According to ωB97M-V//ωB97X-D3(BJ), the gas-phase ion-pair formation e⁻ + SiHF2 → SiHF⁺ + F⁻ + e⁻ (remark: not checked against measurements) has a thermochemical threshold energy at 0 K of 11.15 eV.
At the ωB97M-V//ωB97X-D3(BJ) level, O⁺ fragment ion production via e⁻ + IrO2(OH) → IrO(OH) + O⁺ + 2e⁻ in the gas phase (remark: not checked against measurements) shows a thermochemical threshold energy at 0 K of 18.07 eV.
At the ωB97M-V//ωB97X-D3(BJ) level, the gas-phase dissociative ionization e⁻ + SnMe3(CH2tBu) → SnMe2(CH2tBu) + CH3⁺ + 2 e⁻ (remark: not checked against measurements) shows a thermochemical threshold energy at 0 K of 12.71 eV.
According to PBE0-D3(BJ)//ωB97X-D3(BJ), dissociative electron capture by gaseous OsO2F to give OsOF + O⁻ (remark: not checked against measurements) has a thermochemical threshold energy at 0 K of 4.69 eV.
At the PBE0-D3(BJ)//ωB97X-D3(BJ) level, the gas-phase dissociative ionization e⁻ + Ni(MeCp)H → NiH⁺ + MeCp + 2 e⁻ (remark: not checked against measurements) shows a thermochemical threshold energy at 0 K of 11.24 eV.
At the B2GP-PLYP-D3(BJ)//ωB97X-D3(BJ) level, WHCl2⁺ formation from gas-phase WH2Cl2 (e⁻ + WH2Cl2 → WHCl2⁺ + H + 2e⁻) (remark: not checked against measurements) shows a thermochemical threshold energy at 0 K of 10.91 eV.
According to B2GP-PLYP-D3(BJ)//ωB97X-D3(BJ), dissociative electron capture by gaseous OsO2 to give OsO + O⁻ (remark: not checked against measurements; a ground state's spin is unsure; lacks the spin-orbit correction) has a thermochemical threshold energy at 0 K of 5.32 eV.
At the PBE0-D3(BJ)//ωB97X-D3(BJ) level, the gas-phase ion-pair formation e⁻ + CuCl(vtms) → CuCl⁻ + SiMe3(vinyl)⁺ + e⁻ (vtms: vinyltrimethylsilane) (remark: not checked against measurements) shows a thermochemical threshold energy at 0 K of 9.39 eV.